Computed values

Formula; Space group; System; experiment; Theory; Remark; Result
BeCd4Se2Te3; Cm; +2% uniaxial strain along [001], other dimensions held; -; DFT (LDA); -; calculated min. direct gap 0.350 eV
ferroelectric LiTaO3; R3c; +1.2% biaxial strain in the (11-20) plane; unstrained LiTaO3 (R3c): smallest direct gap = 4.9 eV (298 K); HSE06@PBE; -; calculated min. direct gap 5.649 eV
Cu4In3GaO8; P2/m; -; -; DFT (PBEsol); doubtful; hole effective mass m_h* harmonically averaged over directions 2.732 m0
ScInN2; P4/mmm; -; -; DFT (PBEsol); -; E_f -0.91 eV per atom
B1 VC; -; +2% biaxial strain in the (001) plane, other dimensions held; -; rev-vdW-DF2; -; lowest zone-centre optic mode frequency (negative when imaginary) 489.7 cm^-1
Zn2STe; P-4m2; -; -; GLLB-SC; -; calculated min. direct gap 1.694 eV
Li8SiGeO8; Amm2; +0.8% uniaxial strain along [010]; -; DFT (PBEsol); -; "unit-cell edge length a 5.949 Å; b 7.729 Å; c-axis lattice parameter 7.297 Å; density ρ 2.813 g/cm³; ⟨d_NN⟩ 1.811 Å; minimum distance from Si to its nearest neighbors 1.652 Å"
Li3WF6; Fm-3m; -; -; DFT (PBE); -; DOS within ~0.2 eV of E_F 1.571 states/eV per atom